Calculated properties

HSE predicts that Nb_{Cr} in CrV7 in I4/mmm (on 1 of 4 sublattice sites) has a substitution energy E_sub of -0.61 eV.